According to PW91, niobium pentoxide (Nb2O5) (#59) has a calculated energy gap of 1.99 eV. As measured, Nb2O5 (phase not stated) has a band gap of 3.4 eV (approximate).

According to r²SCAN, the (110) surface of molybdenum (Mo) (6.6 Å film) has a N(E) within ~0.2 eV of E_F of 0.924 states/eV per atom.

According to r²SCAN, the (111) surface of gray tin (tin) (11.3 Å film, hydrogen-capped) has an electron affinity (EA) of 4.39 eV.

At the r²SCAN level, Mg3ZnO4 (Cm) shows a unit cell dimension a of 10.37 Å, a lattice parameter b of 3.477 Å, a c-axis length of 10.37 Å and a β (conventional cell) of 109.1 degrees.

At the WC level, the (110) surface of AuIn4 (Ccce) (8.3 Å film) (remark: doubtful: it includes the strain energy of another functional's geometry) shows a surface energy γ of 0.65 J/m^2.

At the rVV10 level, a sheet of PbSeO3 (P21/m) (1 layer) shows a m_e* of 0.92 m0.

At the PW91 level, the point defect K(Ba) in barium calcium tungstate (Ba2CaWO6) (#87) (1 in 6) (remark: doubtful: it includes the strain energy of another functional's geometry) shows an energy of substitution of 4.27 eV.

At the PET-OMAD-S (machine-learned potential) level, the neutral point defect Va(S) (site 2 of 4) in W3NbS8 (#187) (36-atom cell, from the pure elements) (remark: doubtful: it includes the strain energy of another functional's geometry) shows a ΔE_f of 3.38 eV.

According to PBEsol, Ni2Rh3Ru (#12) has a heat of formation of 0.08 eV/atom.

At the PBE level, SnGeSTe (R3m) shows a compression modulus of 32 GPa.

According to r²SCAN, rocksalt sodium hydride has a calculated energy gap of 4.40 eV.

According to PBEsol, a (0001) surface slab of silica (SiO2) (about 7 Å thick) has an electron affinity (EA) of 4.94 eV.